First-principles data

* V₂CGa [R-3m, no. 166]: PBEsol (remark: without LO-TO splitting) highest Γ-point phonon frequency 732 cm^-1
* Na₂SiS₃ [Cmc2₁, no. 36]: r²SCAN+D3(BJ)-ATM (remark: without LO-TO splitting) highest Γ-point phonon frequency 584 cm^-1
* BaCa₃Pd [Pm-3m, no. 221]: AM05 (remark: without LO-TO splitting) highest Γ-point phonon frequency 201 cm^-1
* PdSn [P6₃/mmc, no. 194]: BLYP (remark: without LO-TO splitting) highest Γ-point phonon frequency 168 cm^-1
* BaCa₃O₄ [P4/mmm, no. 123]: CAM-B3LYP+SOC (remark: without LO-TO splitting) highest Γ-point phonon frequency 523 cm^-1
* Mo₂Ru₃Ni [P3m1, no. 156], applied [11-20]–[1-100] shear of +1.5%: r2SCAN (remark: without LO-TO splitting) highest Γ-point phonon frequency 250 cm^-1
* MnFe₂Ni₃ [P4/mmm, no. 123]: MEAM (force field) (remark: without LO-TO splitting) highest Γ-point phonon frequency 275 cm^-1
* Hg₃Zn₄Se₇ [R3, no. 146]: HSE06 (remark: without LO-TO splitting) highest Γ-point phonon frequency 209 cm^-1
* InGa₃PSb₃ [P3m1, no. 156], +1% uniaxial deformation along [0001]: PET-OMat-S (machine-learned potential) (remark: without LO-TO splitting) highest Γ-point phonon frequency 312 cm^-1
* Hg2Mg2Se3Te [P-4m2], +1.6% biaxial strain in the (100) plane, other dimensions held: r2SCAN (remark: without LO-TO splitting) highest Γ-point phonon frequency 286 cm^-1
* AgCuAl6 [Fm-3m]: PET-OMAD-S (machine-learned potential) (remark: without LO-TO splitting) highest Γ-point phonon frequency 359 cm^-1
* Cs₂PbS₂O₈ [R-3m, no. 166]: PBEsol (remark: without LO-TO splitting) highest Γ-point phonon frequency 1133 cm^-1